Crystal & Case & Functional & Remark & Result \\
\hline
Ge-I & S_Ge-F_i, at the measured lattice, charge -1, atom: F with 2 Ge at 1.85 to 2.39 Å, part of the defect & HSE06 ΔSCF on r2SCAN geometries & such values missed their lab check, which had only other elements; one k-point can split like atoms by about 0.3 eV & F 1s core-level binding energy shift relative to interstitial F in charge state -1 1.53 eV \\
bare Si(100), with buckled dimers (p(2×2)) & F atom (bonded to Ta, and to Si of the surface) of intact adsorbed TaF5, coverage 0.85 per nm² & PBEsol ΔSCF on r2SCAN+rVV10 geometries & not checked against measurements; partly dissociated, with a bond stretched by over 18% & F 1s binding energy shift with respect to the mean F bonded to Ta in the free TaF5 molecule (5 atoms) -1.91 eV \\
clean β-Ga2O3(010) slab & F atom (bonded to Mo; F-Mo 1.81 Å; one of 2 alike) of intact adsorbed MoF6, adsorbed at a surface density of 0.73 × 10¹⁴ per cm² & HSE06 ΔSCF on r2SCAN+rVV10 geometries & not checked against measurements; the surface is metastable, as it has a lower form; partly dissociated, with a bond stretched by over 18%; at best metastable, as a reacted form is lower; a bond of the surface opens; less sure, as electrons probably drifted into a level that the hole pulls down & chemical shift ΔE_b of the fluorine 1s binding energy relative to fluorine bonded to molybdenum in MoF6 vapour -2.21 eV \\
F-terminated monoclinic HfO2(001) (7.6 bridging F/nm²) & F atom (bonded to C; F-C 1.31 Å; one of 2 alike) of intact adsorbed hexafluoroacetylacetone (enol), adsorbed at a surface density of 0.95 × 10¹⁴ per cm² & r2SCAN ΔSCF on r2SCAN+rVV10 geometries & not checked against measurements; one of several forms of this termination; the surface is metastable, as it has a lower form; at best metastable, as a reacted form is lower & F 1s chemical shift relative to F bonded to C in gas-phase Hhfac, mean over 3 alike atoms -0.25 eV; initial-state part of the F 1s shift (relative to F bonded to C in gaseous Hhfac, a mean over 3 such atoms) 0.72 eV; final-state (screening) part of the F 1s shift (relative to F bonded to C in gaseous Hhfac, a mean over 3 such atoms) -0.97 eV \\